Simulation summary

| compound | case | theory | (−1/0) charge transition level above the VBM [eV] | (−1/0) charge transition level below the CBM [eV] |
|---|---|---|---|---|
| m-HfO2 | O vacancy next to a Ti-on-Hf substitution, at the O site with 3 Hf neighbors (average distance 2.08 Å), spin moment 2 μB in the 0 charge state and 1 μB in the -1 charge state, with the -1 charge state in a metastable structure | HSE06 | 4.53 | 1.19 |